With PET-OMat-S (machine-learned potential), we obtain for Fe$_5$AgPt$_3$Ni (space group Pmm2) (remark: doubtful: the cell and its end members may not have kept one structure) a mixing energy relative to Fe$_5$Pt$_4$Ni and Fe$_5$Ag$_4$Ni in the Pmmm structure of -13.07 meV/atom.